Computed values

We ran PBE+U+D3 on CuSbOS (R3m) and found that its hole mass (harmonic mean over directions) is 0.555 m_e.
We ran rSCAN on ferric orthophosphate (FePO4) (Cmcm) (magnetic ordering: ferromagnetic) (remark: doubtful: it includes the strain energy of another functional's geometry) and found that its formation energy is -2.14 eV/atom. In the lab, FePO4 (phase not stated) shows a formation enthalpy of -299.6 kcal/mol (298 K).
When HfZrVRe3 (P63mc) (+1.5% biaxial strain in the (0001) plane) is calculated with PET-OMat-S (machine-learned potential), the energy relative to the unstrained cell is 9.212 meV/atom and the mean in-plane stress, positive in tension is 5.659 GPa.
When O9 Sr1 Ta2 Y2 (I4/mmm) (under 4 GPa) is calculated with MACE-MPA-0 (machine-learned potential), the volume is 13.5 Å³/atom.
When C1 Hf1 N2 Ti2 (Immm) is calculated with GGA-PBE, the density of states within about 0.2 eV of the Fermi level is 0.336 states/eV per atom.
When Cu1 Li1 O6 V2 (C2/c) is calculated with PBE+U, the lattice constant a is 11.16 Å, the lattice constant b is 11.97 Å, the lattice constant c is 5.732 Å and the β of the conventional cell is 120.6 °.
When O6 Pb2 Sn1 Ti1 (R3m) is calculated with PBE+rVV10L (remark: doubtful: it includes the strain energy of another functional's geometry), the energy relative to the P4/mmm structure is -23.98 meV/atom.
We ran PBE+D3 on Al1 Bi1 O3 (R-3c) (remark: doubtful: it includes the strain energy of another functional's geometry) and found that its formation energy is -1.99 eV/atom.
When Hg3ZnSe2TeS (Pm) (+1% biaxial strain in the (001) plane) is calculated with AM05, the volume is 28.7 Å³/atom.
When Hg2MgSeTe2 (Imm2) is calculated with PET-OMat-S (machine-learned potential), the bulk modulus is 36 GPa.
When Ba2 Ca2 Fe3 Hg1 O8 (P4/mmm) is calculated with PET-OMat-S (machine-learned potential), the shear modulus (Hill average) is 32.13 GPa, the Young's modulus (Hill average) is 83.04 GPa, the elastic constant C11 is 156.8 GPa, the elastic constant C12 is 69.43 GPa, the elastic constant C13 is 21.09 GPa and the elastic constant C33 is 97.26 GPa.
We ran GGA-PBEsol on alpha-chromium sesquioxide and found that its formation energy is -2.01 eV/atom. Measurements on Cr2O3 (R-3c) find a formation enthalpy of -1139.7 kJ/mol (298 K).